## Ga-on-Si defect in atomic layer 3 (site 2, next to 4 Si atoms) of the Si/amorphous Ti0.50Si0.50 junction, sample 1
r2SCAN (our DFT code, on VASP's structure) results
segregation energy relative to the bulk: -0.57 eV
change in electron Schottky barrier height: 0.350 eV

## phosphorus incorporated on the silicon site surrounded by 1 Ti, 2 Ge and 2 Si (plane 2, site 3) in sample 2 of Si0.5Ge0.5 contacted with amorphous Ti0.62(Si,Ge)0.38
r2SCAN (VASP, unrelaxed, k points: 2) results
segregation energy relative to the bulk: -0.47 eV
change in electron Schottky barrier height: -0.220 eV

## substitutional As on Si site 2 (2 Ge and 2 Si neighbors) in layer 3 of the a-Ti0.50(Si,Ge)0.50/Si0.5Ge0.5 interface (sample 12)
HSE06 (VASP, unrelaxed) results
segregation energy relative to the bulk: -0.74 eV
change in electron Schottky barrier height: -1.04 eV

## Si0.5Ge0.5 contacted by amorphous Ti0.50(Si,Ge)0.50 (wide sample 3) with the Si atom at site 1 of plane 3 (first neighbours: 1 Ge, 3 Si) replaced by Al
a tunnelling model on HSE06+SOC results
log₁₀ of contact resistivity ρc in Ω-cm²: -9.01

## hop of sulfur along the 153° Si(II)–O–Si(III) linkage (site 31) in Si(110)/SiO2 interface model C
r2SCAN (VASP, on a learned potential's structure) results
energy barrier for the hop: 0.2 eV

## Σ11(332) grain boundary in molybdenum with oxygen replacing the host atom at the most spacious site
LDA (CP2K, on a learned potential's structure, mesh ang: 28, transmission mesh ang: 130) results
specific resistance: 0.941 fΩ m²

## O on W(110) exposed to 10 L O2 at 300 K
kinetic Monte Carlo on the mean of r2SCAN and BEEF-vdW results
oxygen coverage: 0.64 ML

## a Σ13(134) grain boundary in Mo with its roomy atom taken out and its tight atom taken out
r2SCAN results
energy of segregation per defect: -2.72 eV
grain boundary excess energy: 2.351 J/m2
excess volume ΔV/A: 0.285 Å
specific resistance: 0.747 fΩ m²

## P-on-Si defect in atomic layer 2 (site 1, next to 4 Si atoms) of the Si/amorphous Hf0.50Si0.50 junction, sample 4
r2SCAN results
dopant-induced volume change ΔV: 0.459 Å3
residual energy E_res after removing the dopant: 0.00034 eV
unsigned residual change in volume following dopant removal: 0.11 Å3

## oxygen on a monolayer of Ag on Au(111)
the mean of r2SCAN and BEEF-vdW results
Ead of O at 1/4 ML coverage: -0.45 eV
oxygen adsorption energy for the coverage step from 1/4 to 1/2 ML: 0.54 eV
E_ads(O) from 1/2 to 1 ML: 1.53 eV
work function shift at 1/4 ML coverage: 1.15 eV
perpendicular stretch frequency ν⊥ of O adatoms at 1/4 ML: 378 1/cm
energy change ΔE for reversing the order of the top two layers beneath an oxygen adlayer: 0.026 eV per atom

## Ga for Si in plane 2 (site 3, with 4 Si as neighbours) at a contact of amorphous Ni0.50Si0.50 on Si, sample 4
r2SCAN (our DFT code, unrelaxed) results
segregation energy relative to the bulk: -0.13 eV
change in electron Schottky barrier height: 0.189 eV

## the insertion of SiCl2 into H3Si-NH2
CCSD(T) at the basis limit results
insertion TS energy relative to isolated reactants: 7.76 kJ mol⁻¹
product energy relative to separated reactants: -162.45 kJ mol⁻¹

## oxygen adsorbed on -1%-strained Re(0001) with a subsurface Rh layer
r2SCAN (our DFT code, free layers: 2, k points: 12, layers: 4) results
Ead of O at 1/4 ML coverage: -3.74 eV
perpendicular stretch frequency ν⊥ of O adatoms at 1/4 ML: 532 1/cm

## B jump along Si(0)-Si(2+)-O in model A of the SiO2/Si(001) interface (entry 40, Si-Si distance 2.36 Å, Si-O-Si angle 144°) with a net charge of +1
HSE06 results
formation energy referenced to the atom in crystalline Si and the host in the same charge state: 1.20 eV

## C-segregated Σ11(113) GB of Cu (3× cell, interstitial position 1)
r2SCAN (VASP, on a learned potential's structure, coarse mesh) results
energy of segregation per defect: -0.64 eV

## the insertion of AlCl into H3Si-GeH3
MP2 (PySCF) results
insertion TS energy relative to isolated reactants: 113.36 kJ mol⁻¹

## oxygen adsorbed on +4%-strained Os(0001) with a subsurface Pt layer
the mean of r2SCAN and BEEF-vdW results
Ead of O at 1/4 ML coverage: -3.22 eV
oxygen adsorption energy for the coverage step from 1/4 to 1/2 ML: -2.70 eV
E_ads(O) from 1/2 to 1 ML: -2.10 eV
work function shift at 1/4 ML coverage: -0.23 eV
perpendicular stretch frequency ν⊥ of O adatoms at 1/4 ML: 391 1/cm
energy change ΔE for reversing the order of the top two layers beneath an oxygen adlayer: -0.16 eV per atom

## lead atom hopping via Si⁰–Ge–O, where germanium takes the place of Si³⁺, in model A of the +2.5%-strained Si(111)–SiO2 interface (entry no. 1, Si–Si distance 2.34 Å, Si–O–Si angle 117°)
PET-MAD (a learned potential) results
final-state energy relative to the initial state of the hop: 1.79 eV

## oxygen on a monolayer of Cu on Rh on Cu(111) at +1% strain
RPA (VASP, free layers: 2, k points: 12, layers: 4) results
Ead of O at 1/4 ML coverage: -1.95 eV
oxygen adsorption energy for the coverage step from 1/4 to 1/2 ML: -0.28 eV

## a Σ3(112) grain boundary in W with P for its roomy atom
r2SCAN (our DFT code, on a learned potential's structure, mesh ang: 24, spin orbit: True) results
energy of segregation per defect: -1.08 eV

## As diffusion via Si⁰–Si¹⁺–O at a thick SiO2/Si(001) interface (model G, entry 26, d(Si–Si) = 2.33 Å, ∠Si–O–Si = 137°)
HSE06 (CP2K, on relaxed structures, arrangements: 3, auxiliary basis: admm-tz2p) results
final-state energy relative to the initial state of the hop: -0.760 eV

## oxygen adsorbed on Ni(111) strained by -3%
HSE06 (VASP, free layers: 2, layers: 4) results
Ead of O at 1/4 ML coverage: -2.22 eV
work function shift at 1/4 ML coverage: 2.62 eV

## oxygen adsorbed on Ru(0001) strained by +3%
the mean of r2SCAN and BEEF-vdW results
Ead of O at 1/4 ML coverage: -3.06 eV
oxygen adsorption energy for the coverage step from 1/4 to 1/2 ML: -2.33 eV
E_ads(O) from 1/2 to 1 ML: -1.87 eV
work function shift at 1/4 ML coverage: 0.25 eV
perpendicular stretch frequency ν⊥ of O adatoms at 1/4 ML: 454 1/cm
energy change ΔE for reversing the order of the top two layers beneath an oxygen adlayer: 0.00 eV per atom

## oxygen on a monolayer of Sc on Sc on Zr(0001)
HSE06 (VASP, free layers: 2, layers: 4) results
Ead of O at 1/4 ML coverage: -6.67 eV
oxygen adsorption energy for the coverage step from 1/4 to 1/2 ML: -6.64 eV
work function shift at 1/4 ML coverage: -0.20 eV